Calculated properties

Compound  Space group  Case  Theory  Result
cubic LiHfRhPb  F-43m, cubic  -  DD-r2SCANH  calculated VBM–CBM gap 1.5 eV
h-BN-type magnesia  -  under 8 GPa pressure  r2SCAN meta-GGA  dilatation ΔV/V -4.980 %
trigonal InCdGaF6  P312, trigonal  under biaxial strain of +3.6% in the (0001) plane, other dimensions fixed  evGW0@r2SCAN  calculated min. direct gap 6.355 eV
hexagonal Al3Y2GaN6  P-6m2, hexagonal  -  MACE-MPA-0 (machine-learned potential)  G_VRH 54.70 GPa; VRH Young's modulus 143.2 GPa; elastic stiffness coefficient c11 172.2 GPa; elastic stiffness coefficient c12 114.1 GPa; elastic stiffness coefficient c13 89.83 GPa; elastic stiffness coefficient c33 190.5 GPa